{"compound": "Sr6ScAl(BO3)6", "space_group": "R-3", "system": "Be on B's site, in the growth that favours it most", "method": "r2SCAN with HSE06 band edges", "formation energy E_f of the defect with charge +1 for a Fermi level at the top of the valence band [eV]": 0.89, "formation energy E_f of the defect with charge 0 for a Fermi level at the top of the valence band [eV]": 2.15, "formation energy E_f of the defect with charge -1 for a Fermi level at the top of the valence band [eV]": 3.50}